DFT results

Slack's formula on r²SCAN's elastic constants gives antifluorite potassium oxide [#225] a lattice thermal conductivity at 300 K by Slack's formula of 3.3 W/(m K).
DFT (r2SCAN) predicts that Pd₅SbTe₄ [#166] has a volume of 21.5 Å³/atom.
r²SCAN+U predicts that Ba2CuO3 [Immm] has a largest atomic moment of 0.50 μB and a magnetisation of 0.00 T.
r²SCAN+rVV10 gives SnCu₂SrGeTe₄ [#8] a density of 5.91 g/cm³, an energy above competing phases of 113 meV/atom and a cohesive energy of 3.52 eV/atom.
hybrid DFT (HSE06) gives BiTmO₃ [#15] a volume of 15.7 Å³/atom.
DFT (r2SCAN) gives Cu₃TiSi [#129] a magnetic moment of 0.00 μB/atom.
hybrid DFT (HSE06) gives IrHg₃O₆ [#148] a calculated least direct gap of 1.21 eV.
HSE06 with independent particles, at long wavelengths predicts that Nb₃La₃Ca₂O₁₄ [#1] (wavelength: 193) has a long-wave refractive index by independent particles on HSE06's bands of 2.03 and a long-wave birefringence by independent particles on HSE06's bands of 0.052.
DFT (r2SCAN) predicts that VBaCsO₄ [#62] has a density of 4.97 g/cm³, an energy above competing phases of -16 meV/atom and a cohesive energy of 5.54 eV/atom.
DFT (r2SCAN) predicts that BeZnCuAg₃Si₂Se₇S [#1] has a volume of 22.0 Å³/atom.
DFT (r2SCAN) gives the (110) surface of Co3Pt [Pm-3m] a work function of 4.63 eV.
DFT (r2SCAN) predicts that Sc₃B₄O [#166] has a density of 3.93 g/cm³, an energy above competing phases of 1 meV/atom, a cohesive energy of 6.47 eV/atom and a states at Fermi level of 0.24 per eV per atom.